Calculated properties

Compound, Space group, Theory, Result
Al2Ir2MgMnTi2, "P-4m2, No. 115", r2SCAN, quadrupole asymmetry parameter for manganese 0.00; absolute value of the nuclear quadrupole coupling constant of manganese 1.32 MHz; highest ν_NQR(Mn) 0.396 MHz; main component Vzz of the EFG tensor at Al 0.32 ×10²¹ V/m²; quadrupole asymmetry parameter for aluminum 0.36; absolute value of the nuclear quadrupole coupling constant of aluminum 1.15 MHz
Al2AuIr2MnTi2, "P-4m2, No. 115", r2SCAN, quadrupole asymmetry parameter for aluminum 0.14; absolute value of the nuclear quadrupole coupling constant of aluminum 2.26 MHz; highest ν_NQR(Al) 0.674 MHz
InMg3Se4, "P-43m, No. 215", r2SCAN+rVV10, quadrupole asymmetry parameter for selenium 0.00
BiCa2F2, "I4/mmm, No. 139", r2SCAN, quadrupole asymmetry parameter for fluorine 0.00
CsLiMnTe2, "I-4m2, No. 119", r2SCAN+rVV10, quadrupole asymmetry parameter for manganese 0.00; absolute value of the nuclear quadrupole coupling constant of manganese 10.2 MHz; highest ν_NQR(Mn) 3.05 MHz; main component Vzz of the EFG tensor at Te 10.7 ×10²¹ V/m²; quadrupole asymmetry parameter for tellurium 0.77
Li2O8TiV3, "R-3m, No. 166", r2SCAN+U, quadrupole asymmetry parameter for vanadium 0.78; absolute value of the nuclear quadrupole coupling constant of vanadium 9.26 MHz; highest ν_NQR(V) 1.86 MHz
AgCl6LiRh, "P-31c, No. 163", r2SCAN, quadrupole asymmetry parameter for chlorine 0.46; absolute value of the nuclear quadrupole coupling constant of chlorine 40.0 MHz; highest ν_NQR(Cl) 20.7 MHz
GaTi4Se4S4, F-43m, r2SCAN, quadrupole asymmetry parameter for selenium 0.01; main component Vzz of the EFG tensor at S -0.51 ×10²¹ V/m²; quadrupole asymmetry parameter for sulfur 0.07; absolute value of the nuclear quadrupole coupling constant of sulfur 0.863 MHz; highest ν_NQR(S) 0.432 MHz